Simulation summary

orthorhombic MnAl6, W at the Mn position (W_Mn), 1/4 substitution | DFT-r2SCAN | substitution energy 0.72 eV
ordered Mg0.25Hg0.75Te (No. 215), Ag at the Hg position (Ag_Hg), 1/12 substitution | DFT (LDA) (remark: doubtful: it includes the strain energy of another functional's geometry) | substitution energy 0.61 eV
Fe2TlSnO6 (No. 146), Ru at the Fe position (Ru_Fe) (site 2 of 2), 1/8 substitution | DFT-PBEsol | substitution energy 1.46 eV
SrPdBi2O6 (No. 146), Si at the Bi position (Si_Bi) (site 2 of 2), 1/8 substitution | DFT-PBEsol | substitution energy -2.28 eV
Y2Ir3Zn (No. 166), Rh at the Ir position (Rh_Ir), 1/12 substitution | DFT (LDA) (remark: doubtful: it includes the strain energy of another functional's geometry) | substitution energy 0.00 eV
V5S4 (I4/m), I substituting for S, 1 in 12 | rev-vdW-DF2 (remark: doubtful: it includes the strain energy of another functional's geometry) | substitution energy 3.04 eV
Ba6PtSb2 (No. 157), Pb at the Sb position (Pb_Sb), 1/6 substitution | MACE-MPA-0 (machine-learned potential) | substitution energy 1.11 eV
D024 TiPt3, In at the Ti position (In_Ti) (site 1 of 2), 1/8 substitution | DFT-PBEsol | substitution energy 2.36 eV
rock-salt NbC (Fm-3m), Bi substituting for Nb, 1 in 16 | r²SCAN+rVV10 | substitution energy 7.39 eV
Zr3Ta2Ge3 (No. 193), Nb at the Zr position (Nb_Zr), 1/12 substitution | DFT-HSE06 | substitution energy 0.92 eV
InGa5P4As2 (No. 21), Si at the Ga position (Si_Ga) (site 1 of 3), 1/10 substitution | r²SCAN+D3(BJ) (remark: doubtful) | substitution energy 1.63 eV
HgO (No. 154), Pd at the Hg position (Pd_Hg), 1/12 substitution | DFT-HSE06 (remark: doubtful: it includes the strain energy of another functional's geometry) | substitution energy 0.87 eV
Y4AsSe3 (No. 65), Te at the Se position (Te_Se) (site 1 of 2), 1/12 substitution | DFT-PBEsol | substitution energy 1.04 eV
AgInGa5 (P4/mmm), Mg substituting for Ag, 1 in 8 | r²SCAN+SOC (remark: doubtful: it includes the strain energy of another functional's geometry) | substitution energy -0.51 eV
CdSe (Fm-3m), I substituting for Se, 1 in 16 | optB88-vdW (remark: doubtful: it includes the strain energy of another functional's geometry) | substitution energy -0.46 eV
AgS2 (Cc), As substituting for S (site 4 of 4), 1 in 24 | SevenNet-l3i5 (machine-learned potential) | substitution energy 0.44 eV